{"compound": "Y2Ge3Si2", "space_group": "C2/m", "method": "GGA-PBEsol", "θ_D^el [K]": 315.2}
{"compound": "Sc4SnBiTe2", "space_group": "P2/m", "method": "MACE-MPA-0 (machine-learned potential)", "heat of formation [eV/atom]": -0.91}
{"compound": "Zr-Pd-Ni-In compound Zr2PdNi3In2", "space_group": "P-4m2", "method": "r²SCAN", "mean density of states in a window of roughly ±0.2 eV centred on E_F [states/eV per atom]": 0.716, "Hill shear modulus [GPa]": 50.87, "VRH-averaged elastic modulus E [GPa]": 137.3, "elastic tensor component C11 [GPa]": 230.1, "elastic tensor component C12 [GPa]": 95.00, "elastic tensor component C13 [GPa]": 130.7}
{"compound": "ordered AgBr0.5I0.5", "space_group": "P4/mmm", "method": "GGA-PBEsol", "Hill shear modulus [GPa]": 12.57, "VRH-averaged elastic modulus E [GPa]": 34.79, "elastic tensor component C11 [GPa]": 64.66, "elastic tensor component C12 [GPa]": 46.03, "elastic tensor component C13 [GPa]": 35.64}